Computed values

Calculations on an H atom (neighbours Ga at 1.54 Å (which has 3 O), Zn at 2.00 Å (4 O); nearest O at 2.47 and 2.75 Å; H at 2.19 Å) at an O vacancy holding two H (charge 0; as two H on metals; the missing O was bonded to 2 In, 1 Ga and 1 Zn; nearest metals Zn at 2.0 Å, Ga at 2.4 Å, In at 2.5 Å, In at 2.5 Å and Ga at 3.3 Å) in a-InGaZnO4 (low density, 4.75 g/cc) with LAK on r²SCAN geometries (remark: such values missed their lab check, which had only other elements; a learned potential made the glass) yield a quadrupole coupling C_Q of ²H of 0.099 MHz and a field-gradient asymmetry η of 0.01.
With HSE06 on r²SCAN geometries, we obtain for an H atom (neighbours Zn at 1.66 Å (which has 3 O), Zn at 1.72 Å (3 O); nearest O at 2.71 and 2.72 Å) at interstitial H (charge -1; as H on metal; nearest metals Zn at 1.7 Å, Zn at 1.7 Å, Ga at 2.8 Å, Zn at 3.0 Å and In at 3.1 Å) in non-crystalline In–Ga–Zn oxide with [In]:[Ga]:[Zn] = 5:1:6 (remark: such values missed their lab check, which had only other elements; a learned potential made the glass; usually not the lowest form at this charge) a quadrupole coupling C_Q of ²H of 0.061 MHz and a field-gradient asymmetry η of 0.39.